DFT results

At the HSE06 level, Mg2SSe (#59) shows a calculated Eg of 2.85 eV.
According to HISS, Ta_Nb in Nb3Ru (#223) (1 of 24 replaced) has a near-Fermi-level density of states (DOS, window half-width ≈ 0.4 eV) of 0.481 states/eV per atom.
According to r²SCAN, Pb8Sn2S8TeSe (#38) has a cell volume per atom of 27.6 Å³ per atom.
At the r²SCAN level, Se_Cl in a sheet of CoO8Cl2 (1 of 6 replaced) shows a net magnetic moment of the simulation cell (spin only) of 10 μB and a largest on-site spin moment of 2.758 μB.